1. gaseous Ta(tBu)F4: PBE0-D3(BJ) Ta-C distance (centre to ligand) 2.139 Å, shortest Ta-F distance (centre to ligand) 1.857 Å, longest Ta-F distance (centre to ligand) 1.880 Å, intrinsic atomic orbital charge on the central Ta 2.06 e, Bader charge on the central Ta 2.98 e
2. beta-Si3N4, P–B defect pair (PSi–BSi), charge +1, spin 1/2, about C1 symmetry, nucleus: B with 4 N at 1.56 to 1.71 Å, part of the defect, 1.71 Å from the atom with the most spin: HSE (remark: in a test radical the isotropic part was over 25% off the all-electron value) isotropic ¹¹B hyperfine coupling a -14.6 MHz, axial ¹¹B hyperfine coupling b (A∥ = a + 2b) 1.75 MHz
3. In-Zn-O in the amorphous phase (In:Zn at. ratio 5:1), In atom (bonded to 5 O at 2.10 to 2.33 Å), quenched structure 1, no defects: r2SCAN with semicore states (remark: such values missed their lab check, which had only other elements; a learned potential made the glass) quadrupole coupling C_Q of ¹¹⁵In -306 MHz
4. the Σ5 (210)[001] symmetric tilt grain boundary in fcc Al: r²SCAN radius of the largest interstitial hole, to the nearest nucleus 2.34 Å
5. bulk cubic perovskite SrIrO3, stress tensor σ = 0: r2SCAN+rVV10 (remark: not checked against measurements) lattice constant a 3.960 Å
6. In-Ga-Zn oxide (amorphous, 1:1:2 metal atomic ratio), O atom (bonded to 2 In and 1 Ga; 2.74 Å from the defect) at interstitial H (charge -1; as a hydroxyl; nearest metals Zn at 2.6 Å, Zn at 2.6 Å, Ga at 2.6 Å, Ga at 2.6 Å and In at 2.9 Å): LAK on r2SCAN geometries (remark: such values missed their lab check; a learned potential made the glass; metals trap two of the electrons, and in HSE06 such forms are almost never as stable as charge +1; includes a lasting rearrangement of the glass) quadrupole coupling C_Q of ¹⁷O 3.28 MHz
7. interstitial Cl in amorphous Ga-Zn oxide (Ga:Zn = 1:2), at a site where it rests at charge -1 as a chloride ion, with Cl bonded to Ga at 2.44 Å, Zn at 2.77 Å, Fermi level at the conduction band minimum, against ½Cl2: r²SCAN (remark: a learned potential made the glass; not checked against measurements; one site in one model) formation energy (charge -1) -1.44 eV
8. the reaction HCOOH* → HCO* + OH* on Mo(110) precovered with 8.9 Cl per nm², 1.12 nm² cell: rev-vdW-DF2 (remark: the layer rearranges into a higher form than its reference, and a lower one may exist) C-O distance in the transition state (breaking bond) 1.95 Å, magnitude of the transition state's imaginary frequency (rigid slab) 296 cm-1, net Bader charge on the adsorbate in the transition state -1.13 e, zero-point correction to the forward barrier -0.06 eV
9. the reaction Mo(NH)(OH)Cl2* → Mo(NH)(OH)Cl* + Cl* on Mo/N-terminated β-Mo2N(001): RPBE//rev-vdW-DF2 (remark: this method puts whole depositions too far uphill; the program warned about an electronic state) reaction energy (each species adsorbed separately) 0.24 eV
10. an isolated pair of neutral Mn and Tl atoms, lowest electronic state found, classical scattering by the repulsive part of the potential, by centre-of-mass energy: scalar-relativistic PBE0 (remark: not checked against measurements) momentum-transfer cross section (at 100 eV) 4.82 Å², momentum-transfer cross section (at 300 eV) 2.96 Å², momentum-transfer cross section (at 1000 eV) 1.63 Å², momentum-transfer cross section (at 3000 eV) 0.897 Å²
11. CH3C(CH)CH adsorbed on the (110) facet of Mo3Si with Si as the terminating layer: r2SCAN+rVV10//rev-vdW-DF2 (remark: the same calculation in rev-vdW-DF2 missed its lab check) formation energy (against CH4(g) and H2(g)) 3.67 eV
12. the gas-phase reaction HfCpCl3 + SiF(OSiH3)3 → HfCl3F + Si(OSiH3)3(cyclo[CHCHCHCHCH]), second reactant: a molecular model of a fluoride; surface modeled: silica: ωB97X-D3(BJ) activation entropy at 298 K and 1 bar (from separated reactants, singlet path) -226.9 J/(mol K), zero-point contribution to the activation enthalpy (from separated reactants, singlet path) -0.7 kJ/mol